DFT results

Formula	Space group	System	Method	Result
SnNbBa₂O₆	P4/mmm, no. 123	-	DFT-PBE	length of lattice vector a 4.193 angstrom; cell length c 8.445 angstrom; calculated density 6.513 g cm⁻³; mean nearest-neighbour distance 2.231 angstrom; shortest Ba–X distance (X in the first shell) 2.969 angstrom; maximum first-shell Ba–neighbour separation r_max 2.980 angstrom
HfTiCN	P4/mmm, no. 123	biaxially strained by -2% in the (001) plane	AM05	calculated energy gap 0.00 eV
SnFe₂BaO₆	P4/mmm, no. 123	at 1.5 GPa	DFT-PBEsol	length of lattice vector a 3.831 angstrom; cell length c 7.592 angstrom; calculated density 6.911 g cm⁻³; mean nearest-neighbour distance 2.050 angstrom; ⟨dNN⟩ (Ba site, 12-fold coordination) 2.758 angstrom
ordered Mg₀.₅Zn₀.₅F₂	Cmmm, no. 65	sheared by +3% between the [010] and [001] axes	DFT-PBE	strain energy Es 1.376 meV/atom; shear stress 1.249 GPa